DFT results

1. ZrSe₂ (space group R-3m): r2SCAN+D3(BJ) computed energy band gap 0.61 eV; vs measured: ZrSe2 (C6 (CdI2 type), P-3m1): optical gap = 1.2 eV (298 K)
2. Ag₂CdSiO₄ (space group I-42m): SevenNet-0 (machine-learned potential) GH 12.74 GPa, modulus of elasticity (Hill average) 36.57 GPa, single-crystal elastic constant C11 114.8 GPa, single-crystal elastic constant C12 88.97 GPa, single-crystal elastic constant C13 78.73 GPa, single-crystal elastic constant C33 126.0 GPa